Calculated properties

With HSE06 on r2SCAN geometries, we obtain for a Ga atom (bonded to 5 O; 3.60 Å from the defect) at an O vacancy (charge 0; the missing O was bonded to 3 In; nearest metals In at 1.9 Å, In at 2.1 Å, In at 2.4 Å, Ga at 3.3 Å and Ga at 3.6 Å) in amorphous InGaZnO₄ with a low mass density of 4.75 g cm⁻³ (remark: such values missed their lab check; a learned potential made the glass) a quadrupole coupling C_Q of ⁷¹Ga of 8.5 MHz.